First-principles data

Calculations on the Σ13 (320)[001] symmetric tilt grain boundary in fcc Cu (pulled along its normal at 0 K with the lateral lattice held, 50-site bicrystal 3.6 Å across at its narrowest with boundaries 13 Å apart, 450 eV cutoff) with RPBE (remark: not checked against measurements; usually a few % past an instability) yield an ideal tensile strength (maximum normal stress) of 13.2 GPa.
With LAK with a full core hole on r2SCAN geometries, we obtain for an O atom (of a hydroxyl; neighbours In at 2.19 Å (which has 5 O), In at 2.19 Å (6 O), In at 2.25 Å (5 O); H at 0.969 Å; 0.97 Å from the defect) at interstitial H (charge +1; as a hydroxyl; nearest metals In at 2.5 Å, In at 2.6 Å, In at 2.7 Å, Ga at 2.7 Å and Zn at 3.0 Å) in amorphous InGaZnO_x (In/Ga/Zn molar ratio 5/1/6) (smeared by 1 eV, energy axis anchored to the peak position measured for ZnO) (remark: such values missed their lab check; a learned potential made the glass) an oxygen K-edge photoabsorption onset (defined by σ reaching 0.25 Mb) of 533.81 eV, a spectral centroid Ec of the oxygen K-edge absorption in the range 528 to 548 eV of 539.22 eV, a photon energy of the 1st of 3 absorption maxima at the oxygen K edge of 535.3 eV, an O K-edge photoabsorption peak location (no. 2 of 3) of 540.0 eV and an O K-edge absorption peak energy (3rd of 3 peaks) of 542.4 eV.
Calculations on the etch step *Al + *OH + HI(g) → *Al-I + H2O(g) (HI turning OH into H2O) on AlN(10-10), with one OH on each top Al and one H on each top N (0.93 nm² cell) with r2SCAN+rVV10 (remark: the surface is metastable, as it has a lower form) yield a change in supercell dipole along the outward surface normal, from the pre-reaction surface to the post-reaction surface free of gaseous products of -0.19 e Å.
Calculations on a free-standing (101) film of 6 cation layers cut from tetragonal (P42/nmc) ZrO2 (indexed on a 3.6 × 3.6 × 5.2 Å cell, bare, doped with 1 N for O and 1 F for O per 45 Å² cell, dopants in the middle layers) with r2SCAN+rVV10 (remark: not checked against measurements) yield a shortest N–F distance of 4.32 angstrom and a bond-vector change averaged over bonds far from the dopants of 0.07 angstrom.
Calculations on an O atom (neighbours Zn at 1.84 Å (which has 3 O), Ga at 1.85 Å (4 O), Zn at 1.89 Å (3 O); 2.8 Å from the defect) at an O vacancy (charge +2; the missing O was bonded to 1 In and 3 Zn; nearest metals In at 2.2 Å, Zn at 2.3 Å, Zn at 2.4 Å, Zn at 2.5 Å and Ga at 3.6 Å) in InGaZnO4 in a low-density amorphous state at 5.24 g/cm³ (smeared by 1 eV, energy axis anchored to the peak position measured for ZnO) with r2SCAN with half a core hole (remark: such values missed their lab check; a learned potential made the glass; includes a lasting rearrangement of the glass) yield an oxygen K-edge photoabsorption onset (defined by σ reaching 0.25 Mb) of 532.25 eV, a spectral centroid Ec of the oxygen K-edge absorption in the range 528 to 548 eV of 539.23 eV, a photon energy of the 1st of 3 absorption maxima at the oxygen K edge of 535.4 eV, an O K-edge photoabsorption peak location (no. 2 of 3) of 540.7 eV and an O K-edge absorption peak energy (3rd of 3 peaks) of 543.2 eV.
With HSE06 on r2SCAN geometries, we obtain for an O atom (bonded to 3 In; 2.69 Å from the defect) at interstitial H (charge -1; as H on metal; nearest metals Zn at 1.9 Å, In at 1.9 Å, In at 2.1 Å, In at 3.1 Å and In at 3.2 Å) in amorphous InGaZnO_x (In/Ga/Zn molar ratio 3/1/1) (remark: such values missed their lab check; a learned potential made the glass; usually not the lowest form at this charge; includes a lasting rearrangement of the glass) a ¹⁷O C_Q of 4.09 MHz.
With ωB97M-V/SMD//B3LYP-D4, we obtain for TS2 of the F⁻-mediated Si-Si bond cleavage in water for the silicon model cluster SiH(SiH3)2-SiH3 (6 further explicit waters, etchant at 1 mol/L, direct path with no adduct; at this point: Si-O forms and 2 H transfers) a net atomic charge of the silicon centre from intrinsic atomic orbitals of 0.72 e, an IAO atomic charge on the departing Si atom of 0.03 e and a Wiberg bond index (WBI) for the incipient Si–O bond of 0.18.
Calculations on the reaction Ni(CH2CHCH2)(Cp)* + H* → Ni(CH2CHCH2)* + CpH* on Al/Ni-terminated NiAl(110) precovered with 10.7 H per nm² (0.94 nm² cell) with RPBE//rev-vdW-DF2 (remark: the layer rearranges into a higher form than its reference, and a lower one may exist; the path may rise further; only an estimate, as no saddle converged) yield an energy barrier measured from the isolated adsorbed reactants of 1.58 eV.
Calculations on Be on Ga's site next to Te on As's site in CuAu-I ordered InGaAs2 (space group P-4m2) (In and Ga in alternate (001) planes (the real alloy is mostly random), charge 0, atom: In with 3 As at 2.60 to 2.61 Å and 1 Te at 2.84 Å, 2.8 Å from the defect) with HSE06 ΔSCF on r2SCAN geometries (remark: such values missed their lab check, which had only other elements; one k-point can split like atoms by about 0.3 eV) yield an In 3d core-electron binding energy shift (ΔCEBE) relative to the pristine lattice of 0.22 eV.
Calculations on wurtzite ZnO in which Na replaces 8.33% of the cations and 4.17% of the O sites are left vacant for charge compensation (zero pressure, one Zn44Na4O46 SQS) with r2SCAN+rVV10 (remark: this method missed its lab check) yield an εxx^∞ (x ⊥ c) of 4.32 and a high-frequency dielectric constant parallel to the c axis of 4.39.
With r2SCAN, we obtain for hexagonal Ge3N4 (space group P63/m) (β-Si3N4 type, [10-10] tension, other stress components relaxed) a lowest normal-mode frequency of a small supercell at tensile strain ε = 20% (centre-of-mass translations omitted, negative for an unstable mode) of 2.52 THz.
Calculations on an O atom (bonded to 2 In and 1 Ga at 1.83 to 2.15 Å) in amorphous In-Ga oxide (In:Ga = 1:1) (defect-free, quenched sample 8) with r2SCAN (remark: such values missed their lab check; a learned potential made the glass) yield a ¹⁷O C_Q of 4.15 MHz and an asymmetry parameter of the nuclear quadrupole interaction of 0.43.